First-principles data

According to DFT (PBE), a neutral Ge vacancy in ordered Ge0.5Si0.5O2 (Cmmm, no. 65) (simulation box of 24 atoms) has an average outward movement of the atoms coordinating the defect site of 0.080 Å and a maximum host-atom displacement of 0.139 Å.

According to DFT (PBEsol), a neutral Al vacancy (site 3 of 3) in Zn2InAl3O8 (P1) (28-atom cell) has an average outward movement of the atoms coordinating the defect site of 0.147 Å and a maximum host-atom displacement of 0.324 Å.

According to DFT (PBE), a neutral Te vacancy (site 4 of 4) in Ge5STe4 (Cm) (30-atom cell) has an average outward movement of the atoms coordinating the defect site of -0.124 Å and a maximum host-atom displacement of 0.826 Å.

According to DFT (PBE), a neutral In-on-Al antisite defect (next to 4 P) in ordered In0.5Al0.5P0.75As0.25 (Amm2, no. 38) (simulation box of 32 atoms) has an average outward movement of the atoms coordinating the defect site of 0.147 Å and a maximum host-atom displacement of 0.157 Å.